Ti8Ge7C (F-43m)
functional: DFT-PBEsol
remark: without LO-TO splitting
highest Γ-point phonon frequency: 582 cm⁻¹